Ce₂ZrO₆ in P-3m1 was studied in DFT (r2SCAN), where its volume per atom equals 13 Å3/atom.
Ga₆PAs₅ in C2 (+3% uniaxial strain along [100]) was studied in GFN1-xTB (tight binding), where its strain energy equals 4.619 meV/atom and its uniaxial stress σ (positive in tension) equals 2.095 GPa.
Sr₄PBiO in I4mm was studied in hybrid DFT (HSE06), where its theoretical band gap Eg equals 1.7 eV.
Within PET-OMat-S (machine-learned potential), TiTaIrRu5 in Pmm2 (on the lattice of TiTaIrCo5) is found to have a Hill shear modulus of 203.2 GPa, a VRH Young's modulus of 543.4 GPa, a polycrystalline Poisson's ratio ν (Hill average) of 0.337, a longitudinal sound velocity vl (polycrystalline) of 7.265 km s⁻¹, a transverse elastic wave velocity in the polycrystal of 3.604 km s⁻¹ and a Debye temperature from elastic constants of 521.9 K.